Formula & Space group & Case & Functional & Remark & Result \\
\hline
YInO3 & Pnma & Hg substituting for In, 1 in 8 & DFT-LDA & - & net μ_spin per cell 1 μ_B; largest on-site spin moment 0.188 μ_B \\
WZnAl₂ & I4̄m2, #119 & - & DFT (PBEsol) & - & bulk elastic modulus 159 GPa \\
Lu₂PdCu & Pmc2₁, #26 & - & DFT (r2SCAN) & - & electronic density of states near the Fermi level (within about 0.4 eV) 0.584 states/eV per atom; VRH shear modulus G 31.08 GPa; Young's modulus (Voigt–Reuss–Hill average) 83.75 GPa; ν (Hill average) 0.347; longitudinal wave velocity of the polycrystalline aggregate 3.539 km/s; S-wave velocity of the polycrystalline material 1.711 km/s \\
TiNiSi & P6̄2m, #189 & - & r2SCAN+SOC & - & electronic density of states near the Fermi level (within about 0.4 eV) 0.591 states/eV per atom \\
LuMn₂C₂ & Fddd, #70 & - & DFT-LDA & doubtful: it includes the strain energy of another functional's geometry & formation energy from the elements -0.40 eV atom⁻¹ \\
rhombohedral bismuth telluride & - & As substituting for Te (AsTe) (3-fold site), 1 out of 21 & rVV10 & - & substitutional energy 0.97 eV \\
(112̄0) MgGa surface & P6̄m2, #187 & 9.5 Å slab & DFT (PBEsol) & - & surface formation energy 0.75 J m-2 \\
(112̄0) Ba₂Pt₆SiAs surface & R3̄m, #166 & 13.4 Å slab & DFT (PBEsol) & - & electronic density of states near the Fermi level (within about 0.2 eV) 0.343 states/eV per atom \\
BaBi₂O₄ & R3̄m, #166 & - & rVV10 & - & bulk elastic modulus 63 GPa \\
(001) Zr₂TaGe₆ surface & C222, #21 & 20.8 Å slab & DFT (r2SCAN) & - & electronic density of states near the Fermi level (within about 0.2 eV) 0.344 states/eV per atom \\
ScTi2PtN & I4/mcm & (100) surface, 8.5 Å film & GAM & doubtful: it includes the strain energy of another functional's geometry & surface formation energy 2.04 J m-2 \\
Ta₄VGe₃ & I4/mcm, #140 & - & PET-OMAD-S (machine-learned potential) & - & bulk elastic modulus 196 GPa \\
Pd₃NiSe₆ & R3, #146 & neutral Pd vacancy (VPd) (site 3 of 3), 30-atom cell, chemical potentials of the pure elements & DFT (r2SCAN) & - & defect formation enthalpy ΔH_f 1.52 eV \\
(112̄0) Mn₂Co₂SiGe surface & P6̄m2, #187 & 7.9 Å slab & hybrid DFT (HSE06) & doubtful: it includes the strain energy of another functional's geometry & surface formation energy 1.37 J m-2 \\
Nb₄B₂SnGe & P6̄m2, #187 & neutral Ge vacancy (VGe), 32-atom cell, chemical potentials of the pure elements & MACE-MPA-0 (machine-learned potential) & - & defect formation enthalpy ΔH_f 2.55 eV \\
CoNiAl₃ & P3m1, #156 & - & revTPSS & doubtful: it includes the strain energy of another functional's geometry & formation energy referenced to the P3̄m1 phases of Co₂Al₃ and Ni₂Al₃ -3.272 meV atom⁻¹ \\